Calculated properties

| Crystal | System | Theory | Remark | min. C-H bond distance [Å] | Maximum bond distance r$_{max}$(C–H) [Å] | C-N bond distance [Å] | Height above the topmost non-hydrogen atom of the adsorbate-free surface [Å] |
|---|---|---|---|---|---|---|---|
| hydroxylated m-HfO$_{2}$($\bar{1}$11) surface with terminal OH, bridging OH and H$_{2}$O coverages of 2.3, 2.3 and 2.3 nm⁻² | C atom (in C9H17N2Zr; bonded to 3 H and N; one of 4 alike) of the adsorbed product of the step O-H* + ZrCp(NMe2)3 → O-Zr(C5H5)(NMe2)2* + HNMe2, 0.76 nm⁻² coverage | r²SCAN+rVV10 | the product may have lower forms | 1.09 | 1.11 | 1.45 | 2.1 |